AlGaSSe2 monolayer of the α-In2Se3 structure type, stacked Se-Al-S-Ga-Se upward from the bottom, relaxed from a polar start, fourfold metal below and sixfold above by r2SCAN+rVV10 (remark: not checked against measurements; the polar form has no barrier to reversal; another form is lower than the polar one) -> d(Al–S) for 4-fold coordinated Al 2.17 Å, d(Al–Se) for 4-fold coordinated Al 2.43 Å, d(Ga–Se) for 6-fold coordinated Ga 2.48 Å, d(Ga–S) for 6-fold coordinated Ga 2.64 Å
PtAl2 (platinum dialuminide) (Fm-3m, cubic), C in an interstitial position, most stable site, C taken from diamond by r2SCAN+rVV10 on rescaled r2SCAN geometries (remark: not checked against measurements; the lowest interstitial has a host atom off its site, which may take a high barrier to reach; in the undisturbed crystal it would dissolve less, bind to vacancies more strongly and perhaps move faster) -> heat of solution without zero-point correction 2.17 eV
CsCl-type RuAl bicrystal with Mn-for-Al substitution at its Σ5 (210)[001] symmetric tilt boundary, 2.51 solute atoms per nm² by DFT (LDA) -> μ(Mn solute) 2.34 μB
reaction Cu(C2H5)* → Cu* + C2H5* on Al/Cu-terminated θ-CuAl2(101) by r2SCAN+rVV10//rev-vdW-DF2 (remark: this method puts whole depositions too far uphill) -> energy of reaction with all species adsorbed separately -0.23 eV
bare β-Mo2N(001), ordered monolayer of the carboxylic acid C5H10O2 (R-COOH → RCOO* + ½ H2, R = butyl), 3.69 molecules per nm², 2 per cell by rev-vdW-DF2 (remark: not checked against measurements; r2SCAN+rVV10's magnetism here may be an artefact; the uncoated surface has a lower, rebuilt form) -> average reaction energy per adsorbate (uncoated surface and gas as reference, negative = favourable) -2.72 eV, reaction energy per unit area relative to the uncoated surface and gas-phase molecules (negative = favorable) -10.1 eV/nm²
bare Ta(110), C atom (bonded to 3 F and C; one of 2 alike) of intact adsorbed hexafluoroacetylacetone (enol), coverage 0.81 per nm² by r2SCAN ΔSCF on r2SCAN+rVV10 geometries (remark: not checked against measurements) -> core-level C 1s binding-energy shift (relative to C bonded to 3 F and C in gaseous Hhfac, a mean over 2 such atoms, after adding the adsorbate-free surface's work function) -2.42 eV, initial-state part of the C 1s shift (relative to C bonded to 3 F and C in gaseous Hhfac, a mean over 2 such atoms, after adding the adsorbate-free surface's work function) -0.14 eV, final-state (screening) part of the C 1s shift (relative to C bonded to 3 F and C in gaseous Hhfac, a mean over 2 such atoms, after adding the adsorbate-free surface's work function) -2.28 eV
non-crystalline In–Ga–Zn oxide with [In]:[Ga]:[Zn] = 5:1:6, Zn atom (neighbours O at 1.92, 1.95, 2.05 and 2.12 Å; nearest metal Zn at 2.80 Å; 2.23 Å from the defect) at interstitial H (charge +1; as a hydroxyl; nearest metals Zn at 2.2 Å, In at 2.5 Å, Zn at 2.5 Å, In at 2.5 Å and In at 2.6 Å) by LAK on r2SCAN geometries (remark: such values missed their lab check; a learned potential made the glass) -> electric quadrupole interaction constant C_Q(⁶⁷Zn) 29.4 MHz, EFG asymmetry parameter η 0.38
polar orthorhombic (Pca21) HfO2 with Mg on 6.25% of the cation sites and Mo on 6.25% of the cation sites, stress-free, one quasi-random Hf28Mg2Mo2O64 cell, uniform polarization reversal through the tetragonal structure by r2SCAN+rVV10 (remark: not checked against measurements; the tetragonal structure is distorted) -> polarization reversal barrier 53.4 meV per formula unit, energy of the switched state relative to the initial state, with the dopant sites unchanged -2.1 meV per formula unit, ferroelectric polarization P_s along c, half of the total reversal 2P_s 54.0 μC cm⁻²
zinc-blende GeSi, O on the Ge site by DD-RSH-CAM (remark: a less sure level; unreliable, as a larger cell changes the relaxation energy greatly) -> lattice reorganization energy λ (e⁻ capture, initial q = 0) 0.15 eV
hydroxyl-covered β-Ga2O3(010) slab with 5.8 terminal and 5.8 bridging OH per nm² of surface, C atom (in C11H25HfN3; bonded to 3 H and N; C-N 1.45 Å; one of 5 alike) of reacted HfCp(NMe2)3 (turned into C11H25HfN3 (with H2 from the slab, on O)), coverage 0.73 per nm² by PBEsol ΔSCF on r2SCAN+rVV10 geometries (remark: not checked against measurements; other products may be lower) -> ΔBE(C 1s) vs. C bonded to 3 H and 1 N in HfCp(NMe2)3(g) 0.15 eV
amorphous CaMgSi2O6, reaction Ca-O + NH3 → Ca-NH2 + H-O of one molecule with one Ca-O bond, at one 2.41 Å bond picked as typical, with the attacked Ca bonded to 7 O, and the leaving O to 1 Si and 3 Ca at angles of 98°, 101° and 161° to the bond, with the molecule beside it, before it reacts by r2SCAN+rVV10 (remark: a learned potential made the glass; other bonds change too) -> separation between the Ca under attack and the departing O 2.58 Å, internuclear distance r between the attacked calcium and the nitrogen of the attacking molecule 2.68 Å, N–H distance (N from the molecule, H the transferred atom) 1.03 Å, O(leaving)–H(transferred) distance 1.81 Å
zinc-blende InP (F-43m), C on P's site next to C on P's site, charge +1, spin 1/2, about Cs symmetry, nucleus: P with 4 In at 2.54 to 2.61 Å, 4.88 Å from the atom with the most spin, mean of 2 alike by DFT-HSE06 (remark: this charge is never the stable one) -> spin-up minus spin-down electron count in the atom's Voronoi cell 0.030 electrons, N_s↑ − N_s↓ in the atom's PAW sphere 0.004 electrons, PAW-sphere p spin population of the atom 0.014 electrons
CH2CHCHC(ads) → CHCHCHC(ads) + H(ads) on Al/Cu-terminated η2-CuAl(001) in the b < c < a axis setting by optB88-vdW//rev-vdW-DF2 (remark: not checked against measurements) -> energy of reaction with all species adsorbed separately 0.33 eV
monoclinic HfO2 (P21/c), Ti on Hf's site next to interstitial O, charge +1, spin 1/2, about C1 symmetry, nucleus: O with 1 O at 1.36 Å and 3 Hf at 2.17 to 2.75 Å, part of the defect and with the most spin by DFT-HSE06 -> isotropic hyperfine interaction with the oxygen-17 nucleus -45.8 MHz, anisotropic ¹⁷O hyperfine coupling constant b (A∥ = a + 2b) -102 MHz, spin-up minus spin-down electron count in the atom's Voronoi cell 0.550 electrons, N_s↑ − N_s↓ in the atom's PAW sphere 0.009 electrons, PAW-sphere p spin population of the atom 0.498 electrons
c-boron nitride, complex of C on the B site and a vacant N site, charge +1, C3v symmetry, atom: the defect's C, with 3 N as neighbours by HSE06 at r2SCAN's lattice -> Einstein wavenumber ν̃_E in the stiffest direction with the remaining atoms held fixed 950 1/cm
a-InZnO (In:Zn = 5:1), O atom (neighbours In at 2.14 Å (which has 6 O), In at 2.14 Å (5 O), Zn at 2.15 Å (5 O), In at 2.25 Å (6 O)), defect-free, quenched sample 6 by r2SCAN ΔSCF (remark: not checked against measurements; a learned potential made the glass) -> O 1s XPS binding energy shift vs. the mean over O atoms in the defect-free film 0.01 eV
perovskite RbNbO3, stress-free, space group Amm2, pseudocubic axes a ≤ b ≤ c by DFT (LDA) (remark: the same calculation in PBEsol on the r2SCAN+rVV10 structure missed its lab check; the perovskite cell is probably only metastable; the structure is a saddle, not a minimum) -> ε_∞ along a 6.21, relative permittivity at optical frequencies for E ∥ b 5.50, electronic (ion-clamped) permittivity along c 5.50
Ge(110), with one H on each top Ge atom, etch step (*Ge)(*GeH)GeF2 + HF(g) + HF(g) → (*GeH)GeF3 + *GeH + HF(g) (HF breaking the Ge-Ge back bond, with a second HF as the proton's relay; once the site has reacted with 1 HF), 1.36 nm² cell by r2SCAN+rVV10 (remark: its k-points omit Γ, so the gap may be too wide) -> vacuum-aligned HOMO level of the starting slab -5.24 eV, pre-reaction lowest unoccupied energy level of the slab with respect to vacuum -3.19 eV, E_HOMO of the reacted slab (E_vac = 0, any gas product removed) -5.77 eV, lowest unoccupied eigenvalue of the reacted slab, referenced to the vacuum level, with no gas-phase products present -3.71 eV
Ti diffusion along the Σ9 (221)[1-10] symmetric tilt grain boundary in fcc Al by DFT-PBEsol (remark: the same calculation in r2SCAN missed its lab check) -> excess energy of Ti on a substitutional site over the most favorable Ti configuration there 0.00 eV, substitutional titanium–aluminum vacancy pair energy relative to the most stable titanium state there 0.25 eV, ΔE of the Ti interstitial or interstitialcy vs. the most stable Ti configuration there 0.57 eV
atomic oxygen on Ru(10-11), 1.5 O atoms/nm², most stable site by BEEF-vdW on rescaled rev-vdW-DF2 geometries (remark: the same calculation in rev-vdW-DF2 missed its lab check on pure metals) -> reaction energy for H2O(g) → O(ads) + H2(g) (negative if exothermic) -0.47 eV
4H-carborundum (P6_3mc, hexagonal), complex of Al on the Si site and Si on the C site, 4H polytype, charge +1, on the Si site with 4 C at 1.88 to 1.89 Å and the C site with 4 Si at 1.89 Å by DFT-r2SCAN -> mean Bader charge on 2 C atoms at 4.4 Å from the defect centre -2.69 e, Bader charge on a single Si atom at 5.5 Å from the defect centre 2.71 e
reaction Ti(CH3CH(CH2)O)(CH3CH(CH3)O)3* → Ti(CH3CH(CH3)O)3* + CH3CH(CH2)O* on Si/Ti-terminated Ti5Si3(0001) by rev-vdW-DF2 (remark: this method puts whole depositions too far uphill; the program warned about an electronic state) -> energy of reaction with all species adsorbed separately -1.02 eV
quartz (silicon(IV) oxide) (P3_221, trigonal), complex of Zr on the Si site and interstitial O, charge +1, spin 1/2, about C1 symmetry, nucleus: O with 1 O at 1.31 Å and 1 Zr at 2.32 Å, part of the defect and with the most spin by DFT-HSE06 -> PAW-sphere p spin population of the atom 0.536 electrons
Mo3Al (Pm-3n, cubic), Cr3Si-type structure, in shear on (001) along [110], other stresses relaxed by DFT-PBEsol (remark: the same calculation in r2SCAN missed its lab check) -> ideal shear strength (first maximum of the true stress) 22.6 GPa
one H atom captured in an O vacancy in a-GaSnZnO_x (Ga:Sn:Zn = 1:2:4) by DD-PBE0 (remark: a learned potential made the glass; not checked against measurements) -> site-to-site standard deviation of the minimum single-hop barrier from metal-bound H to a hydroxyl, q = +1 0.69 eV, site-to-site standard deviation of the lowest H hopping barrier, metal-to-metal hops, q = +1 0.84 eV
the reaction SiH2I2* → SiH2I* + I* on Si-terminated Mo5Si3(110) by harmonic transition-state theory on rev-vdW-DF2 (remark: this method missed its lab check on barriers; the barrier may be too low, as DFT didn't follow the whole path; it probably has a faster way to split) -> log10 of the rate constant of the forward reaction in s⁻¹ at 200 °C 8.2, log10 of the rate constant of the forward reaction in s⁻¹ at 300 °C 9.1, log10 of the rate constant of the forward reaction in s⁻¹ at 400 °C 9.6, log10 of the reverse rate coefficient in s⁻¹ per surface site at 300 °C, for unit coverages of the reacting species 1.3, log10 of the reactive sticking probability at 300 °C 0.0
(0001) surface of α-Al2O3, hydroxylated with 15.3 bridging OH per nm², reaction O-H* + InCp → O-In* + CpH (first ligand exchange), 1.37 nm² cell by rev-vdW-DF2//r2SCAN+rVV10 (remark: r2SCAN+rVV10 missed its lab check on barriers) -> activation energy from the adsorbed state 1.18 eV, barrier height measured from the separated reactants 0.70 eV, reverse barrier height measured from the adsorbed product state 0.59 eV, overall ΔE‡ including the desorption step (greatest rise from any state to any that follows it) 1.18 eV
H-terminated diamond(111) (one H per surface C atom), band of the C-H stretch of CH bonded to three C (the lower in wavenumber of 2 such; one mode per cell) at the reacting site after the step C-H* + Hf(NMe2)4 → C-Hf(NMe2)3* + HNMe2, 0.9 nm² cell by DFT-PBEsol (remark: not checked against measurements; the product may have lower forms) -> IR intensity per cell from the dynamic dipole normal to the surface 20 km/mol
GaAl3P4 (P-43m), Zr on Al's site, an ordered alloy by r2SCAN with HSE06 band edges + a polaron self-interaction correction (remark: such peaks were too low in GaN; this method missed its lab check on levels) -> photoluminescence peak energy for radiative recombination of a valence-band hole with the defect in charge state 0 1.43 eV
SiHCl3* → SiCl3* + H* on Co/Si-terminated CoSi(100) with 1.9 EtCp/nm² preadsorbed, 1.56 nm² cell by harmonic transition-state theory on r2SCAN+rVV10//rev-vdW-DF2 (remark: the same calculation in rev-vdW-DF2 missed its lab check on clean surfaces' barriers; it may split as it lands; the slab's lower magnetic state isn't used; may be too fast, as any rise to the separated fragments isn't counted) -> log10 of the rate constant of the forward reaction in s⁻¹ at 200 °C 7.9, log10 of the rate constant of the forward reaction in s⁻¹ at 300 °C 8.7, log10 of the rate constant of the forward reaction in s⁻¹ at 400 °C 9.3
pristine molybdenum (110) substrate, C atom (bonded to H, 2 C and Mo, and to Mo of the surface; one of 2 alike) of intact adsorbed Mo(C6H6)2, coverage 0.89 per nm² by RPBE ΔSCF on r2SCAN+rVV10 geometries (remark: not checked against measurements; partly dissociated, with a bond stretched by over 18%) -> core-level C 1s binding-energy shift (relative to C bonded to H, 2 C and Mo in gaseous Mo(C6H6)2, after adding the adsorbate-free surface's work function) -1.08 eV
Ni3Si (trinickel silicide) (Pm-3m, cubic), vacancy-mediated migration of Cr, on Ni's site, paired with a vacancy of Ni, rich limits set by the pure elements or spontaneous vacancies, ignoring other compounds by RPBE on r2SCAN geometries (remark: the same calculation in r2SCAN missed its lab check; an upper bound; diffusion in real samples may be far faster) -> Q with thermal equilibrium vacancies (Ni-rich limit) 2.28 eV, Q with thermal equilibrium vacancies (Si-rich limit) 1.72 eV